Computed values

Compound & System & Theory & Remark & net growth per cycle of rhodium at a deposition temperature of 400 °C [atoms/nm²] \\
\hline
Rh(211) surface under thermal ALD of Rh with [RhCl(PF3)2]2 and H2 supplied in turn & doses: 10 Pa for 2 s then 100 Pa for 10 s, with 5 s purges & a mean-field microkinetic model on optB88-vdW//rev-vdW-DF2 (worse than guessing on published processes) & this model missed its lab check; every site acts as a step edge in the model; unlimited, CVD-like growth from an endless supply of gas, with solid Rh2P favoured & 16 \\